Computed values

Compound; Space group; Case; Method; Remark; Result
(111)-oriented LiBeP surface; F-43m; -; r2SCAN+rVV10; may be polar; surface energy 0.85 J/m²
CaTa4O11; P6322; -; DFT (r2SCAN); -; net magnetic moment 0.00 μB per atom
Hf3ZrC4; Pm-3m; -; DFT-PBEsol; -; "phonon-limited resistivity at 300 K along the best direction, with spin-orbit coupling 15.98 μΩ cm; ratio of the highest to the lowest resistivity by direction, with spin-orbit coupling 1.00; phonon-limited resistivity at 77 K by Ziman's formula, with spin-orbit coupling 1.08 μΩ cm; rise of the phonon-limited resistivity with temperature at 300 K, with spin-orbit coupling 0.515 % per K; Drude lifetime of the electrons at 300 K, with spin-orbit coupling 30.6 fs; plasma energy in PBEsol, with spin-orbit coupling 3.16 eV"
(011)-oriented U8TiMo2Ru surface; Pmmm; -; DFT (LDA); -; surface energy 2.47 J/m²
Sn4O7; P2_1/c; -; r2SCAN+rVV10; -; "free path beyond which half of the heat is carried at 300 K by the Boltzmann equation in r2SCAN 104.7 nm; share of the heat-carrying phonons' scattering that is by four-phonon collisions at 300 K by the Boltzmann equation in r2SCAN 4.0 %"
As2S3; P63; temperature: 600, bands: hse06, doping: 21; Boltzmann transport at a constant relaxation time (r2SCAN's bands fitted to HSE06's, with spin-orbit coupling); -; "peak power factor with holes at 600 K for 10 fs 7.1 μW/(cm K²); peak power factor with holes at 600 K for 10 fs along the best axis 9.9 μW/(cm K²); ratio of the best axis's peak power factor with holes at 600 K to the worst axis's at that doping 1.8"
ScIr3B4; P6_3/m; -; Meep, on r2SCAN; -; "contrast of the mask's dense lines 96.1 %; mask's difference in best focus between two pitches 5.8 nm"
CsCuHfSe3; Cmcm; -; HSEsol; -; volume 25.8 Å³ per atom
(010)-oriented titanium orthosilicate surface; Cmmm; -; DFT (r2SCAN); -; surface energy 0.91 J/m²
Sc3GeTe2; Immm; spin-orbit: if heavy; Ziman's formula (on r2SCAN's electron-phonon coupling, with PBEsol's spin-orbit correction); -; rise of the phonon-limited resistivity with temperature at 300 K in r2SCAN, with any correction for spin-orbit coupling 0.366 % per K
BaCu2O2; I4_1/amd; temperature: 300; Boltzmann equation in PET-MAD, on a structure that the potential relaxed and DFT didn't; -; "share of the lattice thermal conductivity that is tunnelling between modes at 300 K by the Boltzmann equation in a learned potential 13.07 %; share of the heat-carrying phonons' scattering that is by four-phonon collisions at 300 K by the Boltzmann equation in a learned potential 16.4 %; free path beyond which half of the heat is carried at 300 K by the Boltzmann equation in a learned potential 8.9 nm; lattice thermal conductivity along a at 300 K by the Boltzmann equation in a learned potential 2.74 W/(m K); lattice thermal conductivity along b at 300 K by the Boltzmann equation in a learned potential 2.74 W/(m K); lattice thermal conductivity along c at 300 K by the Boltzmann equation in a learned potential 1.86 W/(m K)"
Ti2FeNiSn2; P-4m2; (110) surface; DFT (r2SCAN); -; surface energy 1.70 J/m²